First-principles data

compound & case & functional & remark & quadrupole coupling C_Q of ⁶⁷Zn [MHz] \\
\hline
amorphous InGaZnO4 (cooled at 270 K/ps) & Zn atom (bonded to 5 O; 2.66 Å from the defect) at interstitial H (charge +1; as a hydroxyl; nearest metals In at 2.5 Å, Zn at 2.5 Å, Zn at 2.7 Å, Zn at 2.7 Å and In at 2.7 Å) & HSE06 on r2SCAN geometries & such values missed their lab check; a learned potential made the glass; the sign means little, as η is near 1 & -9.0 \\